Calculated properties

1. Ba1 Cl4 F4 Sr3 (I4mm): DFT (PBE) V/N 21.4 Å^3/atom